DFT results

compound; system; functional; remark; result
bare Ru(0001) slab; "reaction [C7H18NSi]* + Ru(EtCp)2 → EtCp* + [C7H18NSi]Ru(EtCp)* (Ru(EtCp)2 = bis(ethylcyclopentadienyl)ruthenium) at a full inhibitor layer of (diethylamino)trimethylsilane (bound by SiMe3(NEt2) → SiC7H18N* + ½ H2; 1.9 per nm²), surface cell area 1.57 nm², p = 10 Pa"; transition-state theory on optB88-vdW//r²SCAN+rVV10; "not checked against measurements; from a constrained structure, not a true saddle; the final products' energy is unknown; with estimated vibrations"; "log10 of the site-normalised net rate (s⁻¹) at 150 °C, parallel reactions not considered -50.2; log10 of the site-normalised net rate (s⁻¹) at 250 °C, parallel reactions not considered -40.9; log10 of the site-normalised net rate (s⁻¹) at 350 °C, parallel reactions not considered -34.5"
OH-terminated wz-CoO(0001), 5.7 bridge-bonded OH per nm², a model for cobalt's native oxide; "reaction O-[C6H11]* + HfCl4 → O-HfCl3* + [C6H11]Cl at a full inhibitor layer of 3-hexyne (bound by hexyne + H* → C6H11*; 2.8 per nm²), surface cell area 1.40 nm², p = 10 Pa"; transition-state theory on r²SCAN+rVV10; "not checked against measurements; from a constrained structure, not a true saddle; the final products' energy is unknown; with estimated vibrations"; "log10 of the site-normalised net rate (s⁻¹) at 150 °C, parallel reactions not considered -30.5; log10 of the site-normalised net rate (s⁻¹) at 250 °C, parallel reactions not considered -24.8; log10 of the site-normalised net rate (s⁻¹) at 350 °C, parallel reactions not considered -21.0"
Si0.5Ge0.5(100)(2×1) at 1 ML H coverage (one H on each dimer atom); reaction Ge-H* + MoOCl4 → Ge-Cl* + MoHOCl3, surface cell area 1.22 nm², p = 10 Pa; transition-state theory on HSE06-D3(BJ)//r²SCAN+rVV10; "r2SCAN+rVV10 missed its lab check on sticking probabilities; an electron probably moves on adsorption; its electronic state is in doubt; one random arrangement of the alloy; with estimated vibrations"; "log10 of the site-normalised net rate (s⁻¹) at 150 °C, parallel reactions not considered 1.5; log10 of the site-normalised net rate (s⁻¹) at 250 °C, parallel reactions not considered 1.1; log10 of the site-normalised net rate (s⁻¹) at 350 °C, parallel reactions not considered 0.8; log10 of the site-normalised net rate (s⁻¹) at 450 °C, parallel reactions not considered 0.7"
bare Mo(110); "reaction C8H18O3P* + H2 → OctPO3H2 + H* at a full inhibitor layer of octylphosphonic acid (bound by OctPO3H2 → PC8H18O3* + ½ H2; 5.9 per nm²), 1.54 nm² cell, gas at 10 Pa"; transition-state theory on r²SCAN+rVV10; "this method missed its lab check on layers' densities and losses; other bonds change too; the loss may only thin the layer"; "log10 of the site-normalised net rate (s⁻¹) at 150 °C, parallel reactions not considered -11.2; log10 of the site-normalised net rate (s⁻¹) at 250 °C, parallel reactions not considered -8.5; log10 of the site-normalised net rate (s⁻¹) at 350 °C, parallel reactions not considered -6.7; log10 of the site-normalised net rate (s⁻¹) at 450 °C, parallel reactions not considered -5.4"
clean (100) surface of TiC; reaction Hf(NEtMe)4 → Hf(NEtMe)3* + NEtMe* (Hf(NEtMe)4 = tetrakis(ethylmethylamido)hafnium), surface cell area 1.21 nm², p = 10 Pa; transition-state theory on r²SCAN+rVV10; "this method missed its lab check on sticking probabilities; a higher saddle may lie on the way; crowded by its periodic images; the product can fall back, so it assumes a further step that takes 1 s"; "log10 of the site-normalised net rate (s⁻¹) at 150 °C, parallel reactions not considered -1.4; log10 of the site-normalised net rate (s⁻¹) at 250 °C, parallel reactions not considered -0.6; log10 of the site-normalised net rate (s⁻¹) at 350 °C, parallel reactions not considered -1.9; log10 of the site-normalised net rate (s⁻¹) at 450 °C, parallel reactions not considered -4.1"
a-Al2O3 (7.2 OH/nm²); "reaction O-[C4H12NSi]* + MoO2(acac)2 → O-MoO(acac)2(O[C4H12NSi])* (MoO2(acac)2 = bis(acetylacetonato)dioxomolybdenum) at a full inhibitor layer of bis(dimethylamino)dimethylsilane (bound by SiMe2(NMe2)2 + H* → SiC4H12N* + C2H7N; 1.8 per nm²), surface cell area 1.11 nm², p = 10 Pa"; transition-state theory on optB88-vdW//r²SCAN+rVV10; "not checked against measurements; crowded by its periodic images; one patch of a glass that a learned potential made; the slab has a lower form; with estimated vibrations"; "log10 of the site-normalised net rate (s⁻¹) at 150 °C, parallel reactions not considered -23.3; log10 of the site-normalised net rate (s⁻¹) at 250 °C, parallel reactions not considered -19.7; log10 of the site-normalised net rate (s⁻¹) at 350 °C, parallel reactions not considered -17.3"
bare W(110); "reaction PC8H19O3* → C8H18 + PHO3* at a full inhibitor layer of octylphosphonic acid (bound by OctPO3H2 → PC8H18O3* + ½ H2; 5.4 per nm²), 1.48 nm² cell"; transition-state theory on optB88-vdW//r²SCAN+rVV10; "r2SCAN+rVV10 missed its lab check on layers' densities and losses; faster ways of decomposing weren't searched; other bonds change too; the products may lie far above their lowest places; with estimated vibrations"; "log10 of the site-normalised net rate (s⁻¹) at 150 °C, parallel reactions not considered -9.3; log10 of the site-normalised net rate (s⁻¹) at 250 °C, parallel reactions not considered -4.9; log10 of the site-normalised net rate (s⁻¹) at 350 °C, parallel reactions not considered -2.0; log10 of the site-normalised net rate (s⁻¹) at 450 °C, parallel reactions not considered 0.2"
HfO2(-111) (monoclinic, hydroxylated, terminal OH 2.3/nm², bridging OH 2.3/nm²); "reaction O-[C3H9Si]* + Ru(EtCp)2 → O-Ru(EtCp)* + [C3H9Si]EtCp (Ru(EtCp)2 = bis(ethylcyclopentadienyl)ruthenium) at a full inhibitor layer of (dimethylamino)trimethylsilane (bound by SiMe3(NMe2) + H* → SiC3H9* + C2H7N; 3.1 per nm²), less one molecule per cell,, surface cell area 1.31 nm², p = 10 Pa"; transition-state theory on ωB97M-V//r²SCAN+rVV10; "not checked against measurements; from a constrained structure, not a true saddle; the final products' energy is unknown; the reference layer relaxed to a lower form; with estimated vibrations"; "log10 of the site-normalised net rate (s⁻¹) at 150 °C, parallel reactions not considered -49.4; log10 of the site-normalised net rate (s⁻¹) at 250 °C, parallel reactions not considered -40.2; log10 of the site-normalised net rate (s⁻¹) at 350 °C, parallel reactions not considered -33.9"
clean (100) surface of TiN; "reaction Mo(CO)6 → Mo(CO)5* + CO* at a full inhibitor layer of 1-hexyne (bound by BuCCH → C6H9* + ½ H2; 5.6 per nm²), surface cell area 1.78 nm², p = 10 Pa"; transition-state theory on rev-vdW-DF2//r²SCAN+rVV10; "not checked against measurements; from a constrained structure, not a true saddle; its electronic state is in doubt; the final products' energy is unknown; the inhibitors move aside, over an unknown barrier; with estimated vibrations"; "log10 of the site-normalised net rate (s⁻¹) at 150 °C, parallel reactions not considered -49.8; log10 of the site-normalised net rate (s⁻¹) at 250 °C, parallel reactions not considered -40.6; log10 of the site-normalised net rate (s⁻¹) at 350 °C, parallel reactions not considered -34.4"
amorphous SiO2 with 4.1 OH per nm²; "reaction [C4H10O2Si]H* + Ru(EtCp)2 → [C4H10O2Si]Ru(EtCp)* + EtCpH (Ru(EtCp)2 = bis(ethylcyclopentadienyl)ruthenium) at a full inhibitor layer of butyltrihydroxysilane (bound by Si(nBu)(OH)3 + H* → SiC4H11O2* + H2O; 2.8 per nm²), 1.45 nm² cell, gas at 10 Pa"; transition-state theory on r²SCAN+rVV10; "not checked against measurements; one patch of a glass that a learned potential made; the slab has a lower form; with estimated vibrations"; "log10 of the site-normalised net rate (s⁻¹) at 150 °C, parallel reactions not considered -17.6; log10 of the site-normalised net rate (s⁻¹) at 250 °C, parallel reactions not considered -14.7; log10 of the site-normalised net rate (s⁻¹) at 350 °C, parallel reactions not considered -12.9"
a-InGaZnO4 (6.9 OH/nm²); reaction O-H* + RuCp2 → O-Ru(C5H5)* + CpH (RuCp2 = bis(cyclopentadienyl)ruthenium), surface cell area 1.16 nm², p = 10 Pa; transition-state theory on rev-vdW-DF2//r²SCAN+rVV10; "this method missed its lab check on sticking probabilities; one patch of a glass that a learned potential made; the product can fall back, so it assumes a further step that takes 1 s; the slab has a lower form; with estimated vibrations"; "log10 of the site-normalised net rate (s⁻¹) at 150 °C, parallel reactions not considered -16.7; log10 of the site-normalised net rate (s⁻¹) at 250 °C, parallel reactions not considered -12.7; log10 of the site-normalised net rate (s⁻¹) at 350 °C, parallel reactions not considered -9.9; log10 of the site-normalised net rate (s⁻¹) at 450 °C, parallel reactions not considered -8.1"
Cu2O(100) surface bearing 5.6 bridging OH groups per nm², representing the native oxide of copper; "reaction O-[C6H11]* + Ru(EtCp)2 → O-Ru(EtCp)* + [C6H11]EtCp (Ru(EtCp)2 = bis(ethylcyclopentadienyl)ruthenium) at a full inhibitor layer of 3-hexyne (bound by hexyne + H* → C6H11*; 2.8 per nm²), less one molecule per cell,, surface cell area 1.43 nm², p = 10 Pa"; transition-state theory on HSE06-D3(BJ)//r²SCAN+rVV10; "not checked against measurements; from a constrained structure, not a true saddle; with estimated vibrations"; "log10 of the site-normalised net rate (s⁻¹) at 150 °C, parallel reactions not considered -42.2; log10 of the site-normalised net rate (s⁻¹) at 250 °C, parallel reactions not considered -34.3; log10 of the site-normalised net rate (s⁻¹) at 350 °C, parallel reactions not considered -28.9"